{"compound": "amorphous In-Ga-Zn oxide (In:Ga:Zn = 4:2:3)", "system": "In atom (neighbours O at 2.01, 2.07, 2.08 and 2.58 Å; H at 1.89 Å; nearest metal Ga at 3.07 Å; 1.89 Å from the defect) at an O vacancy holding one H (charge +1; as H on metal; the missing O was bonded to 2 In and 2 Zn; nearest metals In at 2.0 Å, Zn at 2.2 Å, In at 2.3 Å, Zn at 2.6 Å and In at 3.4 Å)", "method": "LAK on r2SCAN geometries", "remark": "such values missed their lab check, which had only other elements; a learned potential made the glass; the sign means little, as η is near 1", "indium-115 quadrupolar coupling C_Q [MHz]": 149, "asymmetry parameter η of the electric field gradient tensor": 0.99}
{"compound": "amorphous In-Ga-Zn-O (In:Ga:Zn = 3:1:2)", "system": "In atom (bonded to 5 O at 2.07 to 2.34 Å), quenched, defect-free, sample ID 3", "method": "LAK on r2SCAN geometries", "remark": "such values missed their lab check, which had only other elements; a learned potential made the glass", "indium-115 quadrupolar coupling C_Q [MHz]": -149}
{"compound": "amorphous InGaZnO4 (cooled at 270 K/ps)", "system": "In atom (bonded to 5 O and 1 H; to 5 O without the defect; 2.24 Å from the defect) at interstitial H (charge -1; as H on metal; nearest metals Ga at 1.6 Å, Ga at 2.2 Å, In at 2.2 Å, Ga at 2.8 Å and Zn at 3.0 Å)", "method": "HSE06 on r2SCAN geometries", "remark": "such values missed their lab check, which had only other elements; a learned potential made the glass; usually not the lowest form at this charge", "indium-115 quadrupolar coupling C_Q [MHz]": -246}
{"compound": "amorphous In-Ga-Zn-O (In:Ga:Zn = 1:1:2)", "system": "In atom (bonded to 6 O; 2.53 Å from the defect) at an O vacancy (charge +2; the missing O was bonded to 2 In and 2 Zn; nearest metals In at 2.0 Å, Zn at 2.4 Å, In at 2.5 Å, Zn at 3.2 Å and Zn at 3.3 Å)", "method": "HSE06 on r2SCAN geometries", "remark": "such values missed their lab check, which had only other elements; a learned potential made the glass; includes a lasting rearrangement of the glass", "indium-115 quadrupolar coupling C_Q [MHz]": 246}
{"compound": "amorphous InZnO_x (In/Zn = 1/1)", "system": "In atom (with a share of the trapped electrons; neighbours O at 2.14, 2.17, 2.28, 2.28 and 2.43 Å; nearest metal Zn at 2.78 Å; 1.8 Å from the defect) at an O vacancy (charge 0; the missing O was bonded to 2 In and 1 Zn; nearest metals In at 1.7 Å, Zn at 1.7 Å, In at 1.8 Å, Zn at 3.4 Å and Zn at 3.5 Å)", "method": "HSE06 on r2SCAN geometries", "remark": "such values missed their lab check, which had only other elements; a learned potential made the glass", "indium-115 quadrupolar coupling C_Q [MHz]": 229, "asymmetry parameter η of the electric field gradient tensor": 0.65}
{"compound": "amorphous In-Ga-Zn oxide (In:Ga:Zn = 3:1:1)", "system": "In atom (bonded to 6 O; 3.78 Å from the defect) at interstitial H (charge -1; as H on metal; nearest metals In at 1.8 Å, Ga at 1.8 Å, In at 3.1 Å, Ga at 3.1 Å and In at 3.4 Å)", "method": "LAK on r2SCAN geometries", "remark": "such values missed their lab check, which had only other elements; a learned potential made the glass; usually not the lowest form at this charge", "indium-115 quadrupolar coupling C_Q [MHz]": -184}
{"compound": "amorphous In2O3", "system": "In atom (bonded to 5 O at 2.08 to 2.31 Å), defect-free, quenched sample 3", "method": "r2SCAN with semicore states", "remark": "such values missed their lab check, which had only other elements; a learned potential made the glass", "indium-115 quadrupolar coupling C_Q [MHz]": -243}
{"compound": "amorphous In-Ga-Zn-O (In:Ga:Zn = 2:2:1)", "system": "In atom (bonded to 6 O; 2.63 Å from the defect) at interstitial H (charge -1; as a hydroxyl; nearest metals Zn at 2.5 Å, In at 2.6 Å, In at 2.6 Å, Zn at 2.9 Å and Ga at 3.0 Å)", "method": "r²SCAN", "remark": "such values missed their lab check, which had only other elements; a learned potential made the glass; metals trap two of the electrons, and in HSE06 such forms are almost never as stable as charge +1; includes a lasting rearrangement of the glass", "indium-115 quadrupolar coupling C_Q [MHz]": -170, "asymmetry parameter η of the electric field gradient tensor": 0.46}
{"compound": "amorphous InGaO_x (In/Ga = 1/1)", "system": "In atom (bonded to 5 O at 2.06 to 2.19 Å), quenched, defect-free, sample ID 4", "method": "r²SCAN", "remark": "such values missed their lab check, which had only other elements; a learned potential made the glass", "indium-115 quadrupolar coupling C_Q [MHz]": 261, "asymmetry parameter η of the electric field gradient tensor": 0.84}
{"compound": "amorphous In-Ga-Zn-O (In:Ga:Zn = 5:1:3)", "system": "In atom (bonded to 5 O at 2.07 to 2.17 Å) (the higher in coupling of 2 such), quenched, defect-free, sample ID 4", "method": "HSE06 on r2SCAN geometries", "remark": "such values missed their lab check, which had only other elements; a learned potential made the glass", "indium-115 quadrupolar coupling C_Q [MHz]": 284}
{"compound": "amorphous In-Ga-Zn-O (In:Ga:Zn = 10:1:1)", "system": "In atom (neighbours O at 2.06, 2.12, 2.13, 2.19 and 2.24 Å; nearest metal In at 3.23 Å; 2.27 Å from the defect) at an O vacancy (charge +2; the missing O was bonded to 3 In and 1 Zn; nearest metals Zn at 2.3 Å, In at 2.3 Å, In at 2.4 Å, In at 2.7 Å and Zn at 3.1 Å)", "method": "LAK on r2SCAN geometries", "remark": "such values missed their lab check, which had only other elements; a learned potential made the glass; the sign means little, as η is near 1", "indium-115 quadrupolar coupling C_Q [MHz]": 95, "asymmetry parameter η of the electric field gradient tensor": 0.97}
{"compound": "amorphous InGaO_x (In/Ga = 3/1)", "system": "In atom (bonded to 5 O; 2.78 Å from the defect) at interstitial H (charge -1; as a hydroxyl; nearest metals In at 2.6 Å, Ga at 2.6 Å, In at 2.8 Å, In at 2.8 Å and In at 3.1 Å)", "method": "r²SCAN", "remark": "such values missed their lab check, which had only other elements; a learned potential made the glass; it may ionize in a larger cell; metals trap two of the electrons, and in HSE06 such forms are almost never as stable as charge +1; includes a lasting rearrangement of the glass; the sign means little, as η is near 1", "indium-115 quadrupolar coupling C_Q [MHz]": 142, "asymmetry parameter η of the electric field gradient tensor": 0.98}
{"compound": "amorphous InZnO_x (In/Zn = 1/2)", "system": "In atom (bonded to 5 O at 2.09 to 2.18 Å), quenched, defect-free, sample ID 1", "method": "r²SCAN", "remark": "such values missed their lab check, which had only other elements; a learned potential made the glass", "indium-115 quadrupolar coupling C_Q [MHz]": 200, "asymmetry parameter η of the electric field gradient tensor": 0.02}
{"compound": "amorphous In-Ga-Zn oxide (In:Ga:Zn = 4:1:1)", "system": "In atom (with a share of the trapped electrons; neighbours O at 2.12, 2.17, 2.17, 2.33 and 2.47 Å; nearest metal In at 3.16 Å; 2.07 Å from the defect) at an O vacancy (charge 0; the missing O was bonded to 3 In and 1 Zn; nearest metals In at 1.7 Å, In at 2.1 Å, Zn at 2.3 Å, In at 2.4 Å and Zn at 3.3 Å)", "method": "LAK on r2SCAN geometries", "remark": "such values missed their lab check, which had only other elements; a learned potential made the glass; it may ionize in a larger cell", "indium-115 quadrupolar coupling C_Q [MHz]": 260, "asymmetry parameter η of the electric field gradient tensor": 0.56}
{"compound": "amorphous In-Ga-Zn-O (In:Ga:Zn = 1:3:2)", "system": "In atom (bonded to 5 O; 2.88 Å from the defect) at interstitial H (charge -1; as a hydroxyl; nearest metals Ga at 2.4 Å, Ga at 2.5 Å, Zn at 2.6 Å, Zn at 2.7 Å and In at 2.8 Å)", "method": "r²SCAN", "remark": "such values missed their lab check, which had only other elements; a learned potential made the glass; metals trap two of the electrons, and in HSE06 such forms are almost never as stable as charge +1", "indium-115 quadrupolar coupling C_Q [MHz]": 80, "asymmetry parameter η of the electric field gradient tensor": 0.79}
{"compound": "amorphous InZnO_x (In/Zn = 2/1)", "system": "In atom (bonded to 5 O; 3.59 Å from the defect) at interstitial H (charge -1; as H on metal; nearest metals In at 1.9 Å, In at 2.1 Å, In at 3.6 Å, In at 3.7 Å and In at 3.8 Å)", "method": "LAK on r2SCAN geometries", "remark": "such values missed their lab check, which had only other elements; a learned potential made the glass; usually not the lowest form at this charge", "indium-115 quadrupolar coupling C_Q [MHz]": 248}